DFT results

bare monoclinic ZrO2(-111), surface O atom (bonded to 3 Zr, and to W of the adsorbate; 0.3 Å below the adsorbate-free surface's top heavy atom) beside intact adsorbed WF6, coverage 0.75 per nm²
functional: r2SCAN+rVV10
remark: at best metastable, as a reacted form is lower
shortest bond length O-Zr: 2.30 Å
longest bond length O-Zr: 2.56 Å
bond length O-W (to the adsorbate): 1.86 Å